* CsMg4PAs2 (P4/mmm), under biaxial strain of -2% in the (100) plane: vdW-DF3-opt1 energy relative to the unstrained cell 4.901 meV/atom, mean in-plane stress, positive in tension -1.564 GPa
* 2H-YCuO2 (P63/mmc), +1.6% uniaxial strain along [0001]: r2SCAN+D3(BJ)-ATM energy relative to the unstrained cell 2.704 meV/atom, uniaxial stress, positive in tension 3.597 GPa
* 1T-HfS2 (P-3m1), +2.4% uniaxial strain along [1-100]: r2SCAN+D3(BJ) energy relative to the unstrained cell 5.544 meV/atom, uniaxial stress, positive in tension 3.410 GPa
* Nb3Pd2 (I4/mmm), under biaxial strain of +1.5% in the (001) plane: PET-OMat-S (machine-learned potential) energy relative to the unstrained cell 6.741 meV/atom, mean in-plane stress, positive in tension 3.989 GPa
* hexagonal LiO, biaxially strained by +1.6% in the (10-10) plane, cell otherwise fixed: DFT-PBEsol energy relative to the unstrained cell 2.145 meV/atom, mean in-plane stress, positive in tension 2.783 GPa
* rutile GeO2, uniaxial strain ∥ [110]: -2%: DFT-PBEsol energy relative to the unstrained cell 5.348 meV/atom, uniaxial stress, positive in tension -9.009 GPa
* SrCaO4 (C2), -1.5% biaxial strain in the (001) plane: DFT-PBEsol energy relative to the unstrained cell 3.175 meV/atom, mean in-plane stress, positive in tension -2.261 GPa
* γ′-Ni3Al (Pm-3m), +2% uniaxial strain along [001], other dimensions held: EAM (force field) energy relative to the unstrained cell 3.487 meV/atom, uniaxial stress, positive in tension 5.118 GPa